Task: estimate the LAK on r2SCAN geometries result for a hydroxyl's O at interstitial H (charge -1; with two electrons trapped on metals) in amorphous In-Zn oxide (In:Zn = 1:2) (remark: such values missed their lab check; a learned potential made the glass; most sites may ionize in a larger cell; most sites include a lasting rearrangement of the glass; most sites are probably less stable than at charge +1).
Answer: absolute value of C_Q(¹⁷O), averaged over 29 sites 5.83 MHz, min abs(C_Q) of ¹⁷O over 29 sites 3.26 MHz, 29-site maximum of the magnitude of C_Q = eQV_zz/h for O-17 7.83 MHz, site-to-site variation in the absolute ¹⁷O quadrupole coupling constant C_Q (1σ, 29 sites) 1.21 MHz, 5-site mean of the magnitude of C_Q = eQV_zz/h for O-17 bound to 2 In and 1 Zn 5.08 MHz and 4-site mean of the magnitude of C_Q = eQV_zz/h for O-17 bound to 1 In and 1 Zn 6.26 MHz

Q: What does LAK on r2SCAN geometries give for the O atom (of those within 4 Å) whose 1s level changes most at an O vacancy (charge +2) in amorphous In-Ga-Zn-O (In:Ga:Zn = 1:3:6) (remark: such values missed their lab check; a learned potential made the glass; some sites aren't minima in HSE06; most sites include a lasting rearrangement of the glass)?
A: The 3-site mean of the magnitude of C_Q = eQV_zz/h for O-17 bound to 1 Ga and 2 Zn is 4.09 MHz, the 6-site mean of the magnitude of C_Q = eQV_zz/h for O-17 bound to 1 Ga and 3 Zn is 2.45 MHz, the mean magnitude of the nuclear quadrupole coupling constant C_Q of ¹⁷O over the 4 sites bonded to 1 In, 1 Ga and 1 Zn is 4.36 MHz, the mean magnitude of the nuclear quadrupole coupling constant C_Q of ¹⁷O over the 7 sites bonded to 1 In, 1 Ga and 2 Zn is 2.51 MHz, the 3-site mean of the magnitude of C_Q = eQV_zz/h for O-17 bound to 1 In and 3 Zn is 2.07 MHz and the average absolute quadrupolar coupling constant C_Q of O-17, 3 sites bonded to 4 Zn is 2.39 MHz.

Task: estimate the HSE06 on r2SCAN geometries result for the O atom (of those within 4 Å) whose 1s level changes most at an O vacancy (charge +2) in amorphous phase of InGaZnO$_4$ (3 K/ps quench) (remark: such values missed their lab check; a learned potential made the glass; some sites aren't minima in HSE06; some sites include a lasting rearrangement of the glass).
Answer: absolute value of C_Q(¹⁷O), averaged over 38 sites 3.93 MHz, min abs(C_Q) of ¹⁷O over 38 sites 1.52 MHz, 38-site maximum of the magnitude of C_Q = eQV_zz/h for O-17 7.18 MHz, site-to-site variation in the absolute ¹⁷O quadrupole coupling constant C_Q (1σ, 38 sites) 1.46 MHz, 4-site mean of the magnitude of C_Q = eQV_zz/h for O-17 bound to 2 In and 2 Ga 2.52 MHz and mean magnitude of the nuclear quadrupole coupling constant C_Q of ¹⁷O over the 5 sites bonded to 2 In, 1 Ga and 1 Zn 2.95 MHz

Q: What does HSE06 on r2SCAN geometries give for the O atom (of those within 4 Å) whose 1s level changes most at interstitial H (charge -1) in amorphous In-Ga-Zn oxide (In:Ga:Zn = 1:2:1) (remark: such values missed their lab check; a learned potential made the glass; most sites include a lasting rearrangement of the glass; most sites probably have a lower form)?
A: The mean magnitude of the nuclear quadrupole coupling constant C_Q of ¹⁷O over the 4 sites bonded to 1 In, 2 Ga and 1 Zn is 2.96 MHz and the mean magnitude of the nuclear quadrupole coupling constant C_Q of ¹⁷O over the 3 sites bonded to 1 In, 1 Ga and 1 Zn is 5.10 MHz.

Task: estimate the HSE06 on r2SCAN geometries result for a hydroxyl's O at interstitial H (charge -1; with two electrons trapped on metals) in amorphous In-Zn-O with In:Zn = 5:1 (remark: such values missed their lab check; a learned potential made the glass; most sites may ionize in a larger cell; some sites aren't minima in HSE06; most sites include a lasting rearrangement of the glass; most sites are probably less stable than at charge +1).
Answer: 4-site mean of the magnitude of C_Q = eQV_zz/h for O-17 bound to 1 In and 1 Zn 5.96 MHz

Q: What does HSE06 on r2SCAN geometries give for the O atom (of those within 4 Å) whose 1s level changes most at an O vacancy holding one H (charge +1) in a-Ga$_2$O$_3$ (remark: such values missed their lab check; a learned potential made the glass; some sites include a lasting rearrangement of the glass)?
A: The absolute value of C_Q(¹⁷O), averaged over 24 sites is 5.83 MHz, the min abs(C_Q) of ¹⁷O over 24 sites is 2.66 MHz, the 24-site maximum of the magnitude of C_Q = eQV_zz/h for O-17 is 7.54 MHz and the site-to-site variation in the absolute ¹⁷O quadrupole coupling constant C_Q (1σ, 24 sites) is 1.08 MHz.

Task: estimate the r2SCAN result for the O atom (of those within 4 Å) whose 1s level changes most at interstitial H (charge -1) in amorphous In-Ga-O with In:Ga = 3:1 (remark: such values missed their lab check; a learned potential made the glass; some sites may ionize in a larger cell; some sites aren't minima in HSE06; some sites include a lasting rearrangement of the glass; most sites probably have a lower form).
Answer: 3-site mean of the magnitude of C_Q = eQV_zz/h for O-17 bound to 3 In and 1 Ga 2.99 MHz, average absolute quadrupolar coupling constant C_Q of O-17, 8 sites bonded to 4 In 2.59 MHz and 3-site mean of the magnitude of C_Q = eQV_zz/h for O-17 bound to 1 In and 2 Ga 5.65 MHz

Q: What does HSE06 on r2SCAN geometries give for the O atom (of those within 4 Å) whose 1s level changes most at interstitial H (charge -1) in amorphous Ga-Zn-O with Ga:Zn = 1:2 (remark: such values missed their lab check; a learned potential made the glass; some sites include a lasting rearrangement of the glass; most sites probably have a lower form)?
A: The absolute value of C_Q(¹⁷O), averaged over 29 sites is 4.17 MHz, the min abs(C_Q) of ¹⁷O over 29 sites is 1.43 MHz, the 29-site maximum of the magnitude of C_Q = eQV_zz/h for O-17 is 6.52 MHz, the site-to-site variation in the absolute ¹⁷O quadrupole coupling constant C_Q (1σ, 29 sites) is 1.57 MHz, the 6-site mean of the magnitude of C_Q = eQV_zz/h for O-17 bound to 2 Ga and 1 Zn is 5.45 MHz and the 8-site mean of the magnitude of C_Q = eQV_zz/h for O-17 bound to 1 Ga and 2 Zn is 5.41 MHz.

Q: What does r2SCAN give for the O atom (of those within 4 Å) whose 1s level changes most at an O vacancy (charge 0) in amorphous In-Ga-O with In:Ga = 1:2 (remark: such values missed their lab check; a learned potential made the glass; some sites may ionize in a larger cell; some sites include a lasting rearrangement of the glass)?
A: The 3-site mean of the magnitude of C_Q = eQV_zz/h for O-17 bound to 2 In and 2 Ga is 2.52 MHz and the 14-site mean of the magnitude of C_Q = eQV_zz/h for O-17 bound to 1 In and 2 Ga is 5.01 MHz.

Q: What does r2SCAN give for the O atom (of those within 4 Å) whose 1s level changes most at an O vacancy holding one H (charge +1) in amorphous In-Ga oxide (In:Ga = 1:1) (remark: such values missed their lab check; a learned potential made the glass; some sites aren't minima in HSE06; some sites include a lasting rearrangement of the glass)?
A: The absolute value of C_Q(¹⁷O), averaged over 24 sites is 4.03 MHz, the min abs(C_Q) of ¹⁷O over 24 sites is 1.04 MHz, the 24-site maximum of the magnitude of C_Q = eQV_zz/h for O-17 is 6.69 MHz, the site-to-site variation in the absolute ¹⁷O quadrupole coupling constant C_Q (1σ, 24 sites) is 1.66 MHz, the average absolute quadrupolar coupling constant C_Q of O-17, 4 sites bonded to 3 Ga is 5.49 MHz and the 5-site mean of the magnitude of C_Q = eQV_zz/h for O-17 bound to 2 In and 1 Ga is 5.78 MHz.

Task: estimate the HSE06 on r2SCAN geometries result for the O atom (of those within 4 Å) whose 1s level changes most at an O vacancy holding one H (charge -1; with two electrons trapped on metals) in amorphous Ga-Zn-O with Ga:Zn = 1:5 (remark: such values missed their lab check; a learned potential made the glass; some sites may ionize in a larger cell; some sites aren't minima in HSE06; most sites are probably less stable than at charge +1).
Answer: absolute value of C_Q(¹⁷O), averaged over 25 sites 3.19 MHz, min abs(C_Q) of ¹⁷O over 25 sites 1.09 MHz, 25-site maximum of the magnitude of C_Q = eQV_zz/h for O-17 5.77 MHz, site-to-site variation in the absolute ¹⁷O quadrupole coupling constant C_Q (1σ, 25 sites) 1.26 MHz, 3-site mean of the magnitude of C_Q = eQV_zz/h for O-17 bound to 1 Ga and 2 Zn 4.41 MHz and 9-site mean of the magnitude of C_Q = eQV_zz/h for O-17 bound to 1 Ga and 3 Zn 2.85 MHz

Task: estimate the HSE06 on r2SCAN geometries result for the O atom (of those within 4 Å) whose 1s level changes most at an O vacancy (charge +2) in amorphous In-Ga-Zn-O (In:Ga:Zn = 10:1:1) (remark: such values missed their lab check; a learned potential made the glass; some sites aren't minima in HSE06; some sites include a lasting rearrangement of the glass).
Answer: absolute value of C_Q(¹⁷O), averaged over 33 sites 3.46 MHz, min abs(C_Q) of ¹⁷O over 33 sites 0.65 MHz, 33-site maximum of the magnitude of C_Q = eQV_zz/h for O-17 6.62 MHz, site-to-site variation in the absolute ¹⁷O quadrupole coupling constant C_Q (1σ, 33 sites) 1.48 MHz, mean magnitude of the nuclear quadrupole coupling constant C_Q of ¹⁷O over the 3 sites bonded to 2 In, 1 Ga and 1 Zn 3.27 MHz and average absolute quadrupolar coupling constant C_Q of O-17, 6 sites bonded to 3 In 4.70 MHz

Task: estimate the LAK on r2SCAN geometries result for the O atom (of those within 4 Å) whose 1s level changes most at interstitial H (charge -1) in amorphous In-Ga-Zn-O (In:Ga:Zn = 1:3:2) (remark: such values missed their lab check; a learned potential made the glass; some sites aren't minima in HSE06; some sites include a lasting rearrangement of the glass; most sites probably have a lower form).
Answer: mean magnitude of the nuclear quadrupole coupling constant C_Q of ¹⁷O over the 3 sites bonded to 1 In, 2 Ga and 1 Zn 2.15 MHz, mean magnitude of the nuclear quadrupole coupling constant C_Q of ¹⁷O over the 6 sites bonded to 1 In, 1 Ga and 1 Zn 3.97 MHz and mean magnitude of the nuclear quadrupole coupling constant C_Q of ¹⁷O over the 4 sites bonded to 1 In, 1 Ga and 2 Zn 2.69 MHz

Q: What does LAK on r2SCAN geometries give for a hydroxyl's O at an O vacancy holding two H (charge +2) in amorphous Ga-Zn-O with Ga:Zn = 1:1 (remark: such values missed their lab check; a learned potential made the glass; some sites include a lasting rearrangement of the glass)?
A: The absolute value of C_Q(¹⁷O), averaged over 8 sites is 6.42 MHz, the min abs(C_Q) of ¹⁷O over 8 sites is 4.92 MHz, the 8-site maximum of the magnitude of C_Q = eQV_zz/h for O-17 is 7.26 MHz, the site-to-site variation in the absolute ¹⁷O quadrupole coupling constant C_Q (1σ, 8 sites) is 0.81 MHz, the average absolute quadrupolar coupling constant C_Q of O-17, 3 sites bonded to 2 Ga is 7.13 MHz and the average absolute quadrupolar coupling constant C_Q of O-17, 3 sites bonded to 3 Zn is 5.61 MHz.